DFT results

## (NH2 + H)/Si(100)-(2×1) with one pair on every dimer and all pairs oriented alike along the row, band of the Si-H stretch of SiH bonded to three Si (4 modes per cell), slab model with a cell area of 1.2 nm²
r²SCAN+rVV10 results
remark: not checked against measurements; this method's intensities are noisy on Si and Ge, and weak ones by twofold or more
IIR per cell (E ⊥ surface): 81 km/mol

## clean Ru(0001), band of the antisymmetric deformation of CH3 bonded to C (2 modes per cell) at the reacting site before the step Et* + H* → C2H6 (earlier: C2H6 dissociates at a bond to H), slab model with a cell area of 1.0 nm²
rev-vdW-DF2 results
remark: not checked against measurements
IIR per cell (E ⊥ surface): 0.7 km/mol

## hydroxylated α-cristobalite SiO2(101) (single silanols, 4.9 OH/nm²), band of the bend of OH bonded to Si (the lower in wavenumber of 2 such; 3 modes per cell) at the reacting site after the step O-H* + SiPh(OMe)3 → O-SiPh(OMe)2* + MeOH, slab model with a cell area of 1.6 nm²
GGA-PBEsol results
remark: not checked against measurements; the product may have lower forms; rough, from few k-points
IIR per cell (in-plane, x + y): 100 km/mol

## Ge(100)-(2×1), with one OH and one H on each dimer, and every OH on the same side of the row, band of the torsion of OH bonded to Ge (the higher in wavenumber of 2 such; one mode per cell) at the reacting site after the step O-H* + Hf(NEtMe)4 → O-Hf(NEtMe)3* + HNEtMe, 1.3 nm² cell
GGA-PBEsol results
remark: not checked against measurements; the product may have lower forms
IIR per cell (E ⊥ surface): 0.1 km/mol